Calculations on a two-dimensional crystal of Al₆Te₃Se₂S with PBEsol (remark: doubtful: the cell and its end members may not have kept one structure) yield an alloy formation energy referenced to the corresponding Al₂TeSe and Al₂TeS sheets of -2.160 meV/atom.